{"formula": "La-Ir-Cu-Al compound La2Ir3CuAl4", "sg": "#21", "case": "Cu_La^×, 30-atom cell, from the pure elements", "xc": "r2SCAN+SOC", "remark": "doubtful: it includes the strain energy of another functional's geometry", "defect formation enthalpy ΔHf [eV]": 3.6}
{"formula": "Sr-Ga compound Sr5Ga9", "sg": "#12", "case": "Vac_Ga^× (3-fold site), 42-atom cell", "xc": "r2SCAN", "average outward displacement of the defect's nearest neighbors [Å]": -0.100, "maximum host-atom displacement [Å]": 0.131}
{"formula": "Sr-La-In compound SrLa5In4", "sg": "#123", "case": "Cd_In (site 2 of 2), 1 in 16", "xc": "optPBE-vdW", "remark": "doubtful: it includes the strain energy of another functional's geometry", "substitution energy [eV]": 0.3}
{"formula": "K2HZnSbS4", "sg": "#2", "xc": "PBEsol+D3", "calculated maximum bandgap in the neighbourhood of the Fermi energy [eV]": 2.709, "calculated energy of the lowest unoccupied state relative to the highest occupied state [eV]": 2.709}
{"formula": "tin platinum sulfide (Sn2PtS6)", "sg": "#12", "xc": "rev-vdW-DF2", "electron band mass [m0]": 0.44}
{"formula": "W3MoS4Te4", "case": "Se_S (site 2 of 2) in a sheet, 1 in 12", "xc": "HSE06", "calculated maximum bandgap in the neighbourhood of the Fermi energy [eV]": 1.820, "calculated energy of the lowest unoccupied state relative to the highest occupied state [eV]": 1.820}
{"formula": "iridium cobalt germanide (Ir2CoGe4)", "sg": "#12", "case": "(110) surface, 9.8 Å film", "xc": "r2SCAN", "density of states N(E) averaged over approximately EF ± 0.2 eV [states/eV per atom]": 0.575}
{"formula": "lanthanum platinum gold silicide (LaPtAuSi2)", "sg": "#129", "case": "(100) surface, 10.8 Å film", "xc": "PBEsol", "surface energy per unit area [J m⁻²]": 1.4}